Within r²SCAN, Y5In [Cm] is found to have an EFG Vzz (In) of 9.12 ×10²¹ V/m², an In quadrupolar asymmetry parameter ηQ of 0.13, an absolute value of eQV_zz/h at the indium nucleus of 170 MHz and a highest In NQR frequency of 28.3 MHz. Within r2SCAN+rVV10, orthorhombic K₂Te₂Tl [Ibam, orthorhombic] is found to have an EFG Vzz (Te) of 37.0 ×10²¹ V/m² and a Te quadrupolar asymmetry parameter ηQ of 0.57. Within r²SCAN, monoclinic BiF₃N [C2/c, monoclinic] is found to have an EFG Vzz (Bi) of -36.4 ×10²¹ V/m², a Bi quadrupolar asymmetry parameter ηQ of 0.22, an absolute value of eQV_zz/h at the bismuth nucleus of 371 MHz and a highest Bi NQR frequency of 61.6 MHz. tetragonal CrMn₆N₂Sn [P4/mmm, tetragonal] was studied in r²SCAN, where its EFG Vzz (Cr) equals -5.49 ×10²¹ V/m², its Cr quadrupolar asymmetry parameter ηQ equals 0.76, its absolute value of eQV_zz/h at the chromium nucleus equals 19.9 MHz, its highest Cr NQR frequency equals 10.9 MHz, its EFG Vzz (Sn) equals -5.97 ×10²¹ V/m² and its Sn quadrupolar asymmetry parameter ηQ equals 0.59.